Simulation summary

Compound  System  Theory  Conduction band minimum below the vacuum level [eV]
SnO  sheet, constrained to the PbO lattice  HSE06@PBE  2.6
ordered W0.5Mo0.5S2  sheet, in-plane uniaxial ε = +1.5%, ⊥ shortest lattice translation  LDA  4.5